First-principles data

Task: estimate the r2SCAN result for Pd₄ZnAl₃ (R3, No. 146).
Answer: resistivity × mean free path (ρλ) 10.9 10⁻¹⁶ Ω m², best-axis resistivity scaling figure of merit ρ_0 × λ 10.8 10⁻¹⁶ Ω m², resistivity × electron MFP, worst axis 11.2 10⁻¹⁶ Ω m² and transport spin polarization (negative if minority spins dominate) 0.00 %

Task: estimate the r2SCAN result for TiNb₄Mo₃ (P4/mmm, No. 123).
Answer: resistivity × mean free path (ρλ) 6.9 10⁻¹⁶ Ω m², best-axis resistivity scaling figure of merit ρ_0 × λ 5.7 10⁻¹⁶ Ω m², resistivity × electron MFP, worst axis 11.2 10⁻¹⁶ Ω m² and transport spin polarization (negative if minority spins dominate) 0.00 %

Q: What does r2SCAN+rVV10 give for Ba₇Bi₃O₂ (I4/mmm, No. 139)?
A: The resistivity × mean free path (ρλ) is 52.5 10⁻¹⁶ Ω m², the best-axis resistivity scaling figure of merit ρ_0 × λ is 40.6 10⁻¹⁶ Ω m², the resistivity × electron MFP, worst axis is 126.5 10⁻¹⁶ Ω m² and the transport spin polarization (negative if minority spins dominate) is 0.00 %.

Task: estimate the r2SCAN result for Al₁₁Se₁₆ (P-4m2, No. 115).
Answer: resistivity × mean free path (ρλ) 60.0 10⁻¹⁶ Ω m², best-axis resistivity scaling figure of merit ρ_0 × λ 55.8 10⁻¹⁶ Ω m², resistivity × electron MFP, worst axis 70.7 10⁻¹⁶ Ω m² and transport spin polarization (negative if minority spins dominate) 0.00 %

Task: estimate the r2SCAN result for Y₅CuPb₃ (P6₃/mcm, No. 193).
Answer: resistivity × mean free path (ρλ) 31.9 10⁻¹⁶ Ω m², best-axis resistivity scaling figure of merit ρ_0 × λ 17.5 10⁻¹⁶ Ω m², resistivity × electron MFP, worst axis 54.1 10⁻¹⁶ Ω m² and transport spin polarization (negative if minority spins dominate) 0.00 %

Task: estimate the r2SCAN result for TiW₇ (Im-3m, No. 229).
Answer: resistivity × mean free path (ρλ) 12.3 10⁻¹⁶ Ω m², best-axis resistivity scaling figure of merit ρ_0 × λ 12.3 10⁻¹⁶ Ω m², resistivity × electron MFP, worst axis 12.3 10⁻¹⁶ Ω m² and transport spin polarization (negative if minority spins dominate) 0.00 %

Task: estimate the r2SCAN+rVV10 result for Ru₅Ir (P-62m, No. 189).
Answer: resistivity × mean free path (ρλ) 5.6 10⁻¹⁶ Ω m², best-axis resistivity scaling figure of merit ρ_0 × λ 4.6 10⁻¹⁶ Ω m², resistivity × electron MFP, worst axis 6.2 10⁻¹⁶ Ω m² and transport spin polarization (negative if minority spins dominate) 0.00 %

Task: estimate the r2SCAN result for HoCoSi₂ (Cmcm, No. 63).
Answer: resistivity × mean free path (ρλ) 12.7 10⁻¹⁶ Ω m², best-axis resistivity scaling figure of merit ρ_0 × λ 8.5 10⁻¹⁶ Ω m², resistivity × electron MFP, worst axis 33.8 10⁻¹⁶ Ω m² and transport spin polarization (negative if minority spins dominate) 0.00 %

Q: What does r2SCAN give for La₄Cu₃Bi₈ (P-42m, No. 111)?
A: The resistivity × mean free path (ρλ) is 22.8 10⁻¹⁶ Ω m², the best-axis resistivity scaling figure of merit ρ_0 × λ is 16.6 10⁻¹⁶ Ω m², the resistivity × electron MFP, worst axis is 89.0 10⁻¹⁶ Ω m² and the transport spin polarization (negative if minority spins dominate) is 0.00 %.

Task: estimate the r2SCAN result for CaNiIn₄ (Cmcm, No. 63).
Answer: resistivity × mean free path (ρλ) 16.5 10⁻¹⁶ Ω m², best-axis resistivity scaling figure of merit ρ_0 × λ 12.5 10⁻¹⁶ Ω m², resistivity × electron MFP, worst axis 22.9 10⁻¹⁶ Ω m² and transport spin polarization (negative if minority spins dominate) 0.00 %

Task: estimate the r2SCAN result for Ca₈Fe₃N₈ (C2/m, No. 12).
Answer: resistivity × mean free path (ρλ) 121.3 10⁻¹⁶ Ω m², best-axis resistivity scaling figure of merit ρ_0 × λ 80.3 10⁻¹⁶ Ω m², resistivity × electron MFP, worst axis 268.1 10⁻¹⁶ Ω m² and transport spin polarization (negative if minority spins dominate) 100 %

Task: estimate the r2SCAN+rVV10 result for ScMgIn (P-62m).
Answer: resistivity × mean free path (ρλ) 64.8 10⁻¹⁶ Ω m², best-axis resistivity scaling figure of merit ρ_0 × λ 42.5 10⁻¹⁶ Ω m², resistivity × electron MFP, worst axis 88.0 10⁻¹⁶ Ω m² and transport spin polarization (negative if minority spins dominate) 0.00 %